Simulation summary

formula & space group & theory & result \\
\hline
Mg$_{4}$SnGe$_{3}$N$_{8}$ & #1 & HSE06 & crystallographic density D$_{x}$ 4.648 g/cm³; mean distance to the closest neighbouring atom 1.920 angstrom; lattice parameter a 5.230 angstrom; b lattice parameter 5.593 angstrom; c 6.667 angstrom; average distance between Ge and its 4 nearest neighbours 1.866 angstrom \\
Pt$_{8}$Te$_{7}$Se & #160 & r2SCAN+D3(BJ) & crystallographic density D$_{x}$ 11.72 g/cm³; mean distance to the closest neighbouring atom 2.560 angstrom; lattice parameter a 7.862 angstrom; c 20.11 angstrom; average distance between Te and its 3 nearest neighbours 2.592 angstrom; average distance between Se and its 3 nearest neighbours 2.469 angstrom \\